Simulation summary

formula	space group	case	method	result
Mo5S6Se4	Cm	sheet, 1 layer	rVV10	formation energy per atom -0.73 eV per atom
hexagonal AgSn3Zr5	P63/mcm, hexagonal	-	HSE	electronic density of states near the Fermi level (within about 0.4 eV) 0.532 states/eV per atom; Hill-averaged shear modulus G_H 61.15 GPa; isotropic Young's modulus in the Voigt–Reuss–Hill (VRH) scheme 156.3 GPa; elastic modulus C11 214.7 GPa; elastic modulus C12 87.90 GPa; elastic modulus C13 58.42 GPa